Simulation summary

YAg2Zn2 in I4/mmm by DFT-r2SCAN → lattice parameter along the a axis 4.100 Å, c lattice constant 11.41 Å, volumetric mass density 7.537 g/cm3, nearest-neighbor distance averaged over all atoms 2.648 Å, shortest Ag nearest-neighbour distance 2.627 Å, longest Ag bond length in the first coordination shell 2.899 Å